Ga2S2Te (I41md) (+1% uniaxial strain along [100], other dimensions held) was studied in hybrid DFT (HSE06), where its calculated energy band gap equals 3.08 eV. Within hybrid DFT (HSE06), Zr3Pt3Ge2Si (P-62m) is found to have a calculated energy band gap of 0.00 eV. Within MS2, BaCuSnF6 (C2) is found to have a calculated energy band gap of 1.67 eV. ZrTiTe4 (P2/m) (+1% uniaxial strain along [001]) was studied in HSE06+D3(BJ), where its calculated energy band gap equals 0.00 eV. Within DFT (r2SCAN), MoRuIrO6 (P-3m1) is found to have a calculated energy band gap of 0.00 eV. Within WC, LuBiC3N6 (R3) (+2% biaxial strain in the (0001) plane) is found to have a calculated energy band gap of 2.94 eV. Ni6In2Sn4BiSb (P1) was studied in hybrid DFT (HSE06), where its calculated energy band gap equals 0.00 eV. Mg4NiPtS8 (C2/m) (+0.8% uniaxial strain along [100]) was studied in DFT (PBEsol), where its calculated energy band gap equals 0.00 eV. SnSi3O6 (R3) (R3 order with 46% unlike pairs) was studied in r2SCAN+rVV10, where its calculated energy band gap equals 1.84 eV. Within DD-RSH-CAM, ZnO (I4/m) is found to have a calculated energy band gap of 4.26 eV. In the lab, ZnO (P63mc) shows a band gap of 3.34 eV. BaHfN2O8 (P-3m1) was studied in DFT (r2SCAN), where its calculated energy band gap equals 3.73 eV. Within HISS, Ru3As (Pm-3n) is found to have a calculated energy band gap of 0.00 eV. NaCaYF6 (P3) was studied in DFT (PBEsol), where its calculated energy band gap equals 7.62 eV. AgSi2As3 (Cc) was studied in hybrid DFT (HSE06), where its calculated energy band gap equals 0.51 eV. Pb2STe (Cmmm) was studied in WC, where its calculated energy band gap equals 0.28 eV. Within TASK, HfVBr6 (P-31m) (spins up-up-down) is found to have a calculated energy band gap of 1.58 eV. Within HSE12, C4H6N2S3 (P21/c) is found to have a calculated energy band gap of 4.07 eV. LiMgLa2Ru2Si4 (C222) was studied in HSEsol, where its calculated energy band gap equals 0.00 eV. Within DFT (PBEsol), Mn5Pt4Au (P4/mmm) (no spin) is found to have a calculated energy band gap of 0.00 eV. Within DD-RSH-CAM, Cs4BiPO5 (Cm) is found to have a calculated energy band gap of 3.72 eV. Within hybrid DFT (HSE06), CaAl2As2 (P63/mmc) (on the lattice of CaTl2As2) is found to have a calculated energy band gap of 0.34 eV. Pd2NiIn (P4/mmm) (on the lattice of Pd2AuIn) was studied in DFT (PBEsol), where its calculated energy band gap equals 0.00 eV. hexagonal Gd2O3 (P-3m1) (+1.8% shear strain between [11-20] and [1-100]) was studied in PBEsol+SOC, where its calculated energy band gap equals 2.87 eV. When unstrained Gd2O3 (Ia-3) is measured, the band gap is 5.5 eV. SiTe (silicon monotelluride) (Imma) (on the lattice of SiSe) was studied in rev-vdW-DF2, where its calculated energy band gap equals 0.00 eV. Experiment gives unstrained SiTe (amorphous) an optical gap of 1.24 eV (mobility edge to mobility edge transition, pump-probe reflectivity). Within r2SCAN+D4, Ga2AlN2P (Imm2) is found to have a calculated energy band gap of 0.58 eV. Within HSEsol, GdCu2 (Imma) (+1.5% biaxial strain in the (001) plane) is found to have a calculated energy band gap of 0.00 eV. Within DFT (r2SCAN), TaCo (P4/mmm) (on the lattice of TaPd) is found to have a calculated energy band gap of 0.00 eV. Ti2Nb2MoNi (P4mm) was studied in DFT (r2SCAN), where its calculated energy band gap equals 0.00 eV. Within r2SCAN-L, Al4N2AsSb (Pmm2) (+2% biaxial strain in the (100) plane) is found to have a calculated energy band gap of 0.00 eV. MoFeCoGe (F-43m) was studied in WC, where its calculated energy band gap equals 0.00 eV. Within DFT (PBEsol), Ca3NiMnO6 (R-3c) (-2.4% biaxial strain in the (11-20) plane) (remark: not the ground state) is found to have a calculated energy band gap of 0.84 eV. Within r2SCAN-L, IrCo8 (I4/mmm) (at 4 GPa) is found to have a calculated energy band gap of 0.00 eV.